Simulation summary

With r2SCAN+rVV10, we obtain for a film of Ta₂AlC (0001) (P6₃/mmc) on HgCdTe₂ (100) (P-4m2) [zincblende (110)] a minimum distance across the interface d_min of 2.72 Å and an interface dipole potential of 0.961 eV.